At the r2SCAN+rVV10 level, MnIn₂Se₂S₂ [R3m] shows a work function difference ΔΦ between the two faces of the monolayer of 2.51 eV, a layer height h from lowest to highest nucleus of 9.73 Å, an interlayer d-spacing of the bulk of 12.62 Å and a closest atomic contact between neighboring layers of 3.69 Å.

At the r2SCAN+rVV10 level, germanium monotelluride (GeTe) [R3̄m] shows a work function difference ΔΦ between the two faces of the monolayer of 0.06 eV, a layer height h from lowest to highest nucleus of 1.55 Å, a strain ε of the layer when freed from the bulk of -3.1 %, an interlayer d-spacing of the bulk of 4.08 Å and a closest atomic contact between neighboring layers of 2.95 Å.

According to r2SCAN+rVV10, ordered Ga₀.₅Al₀.₅Te₀.₅S₀.₅ [P3m1] has a work function difference ΔΦ between the two faces of the monolayer of 0.30 eV, a layer height h from lowest to highest nucleus of 4.73 Å, a strain ε of the layer when freed from the bulk of -0.2 %, an interlayer d-spacing of the bulk of 8.16 Å and a closest atomic contact between neighboring layers of 4.10 Å.

At the r2SCAN+rVV10 level, SnSeS [P6₃mc] shows a work function difference ΔΦ between the two faces of the monolayer of 0.30 eV, a layer height h from lowest to highest nucleus of 3.04 Å, a strain ε of the layer when freed from the bulk of -0.2 %, an interlayer d-spacing of the bulk of 6.12 Å and a closest atomic contact between neighboring layers of 3.76 Å.

According to r2SCAN+rVV10, Zr₃TeCl₇ [P3m1] has a work function difference ΔΦ between the two faces of the monolayer of 0.23 eV, a layer height h from lowest to highest nucleus of 3.67 Å, an interlayer d-spacing of the bulk of 6.60 Å and a closest atomic contact between neighboring layers of 3.65 Å.

At the r2SCAN+rVV10 level, CrTa₂SeS₅ [Cm] shows a work function difference ΔΦ between the two faces of the monolayer of 0.14 eV, a single-layer total magnetization of 2 μB per formula unit, a layer height h from lowest to highest nucleus of 3.21 Å, a strain ε of the layer when freed from the bulk of 0.0 %, an interlayer d-spacing of the bulk of 6.20 Å and a closest atomic contact between neighboring layers of 3.54 Å.

According to r2SCAN+rVV10, Sc₃BrCl₇ [Cm] has a work function difference ΔΦ between the two faces of the monolayer of 0.08 eV, a single-layer total magnetization of 1 μB per formula unit, a layer height h from lowest to highest nucleus of 3.20 Å, an interlayer d-spacing of the bulk of 5.95 Å and a closest atomic contact between neighboring layers of 3.59 Å.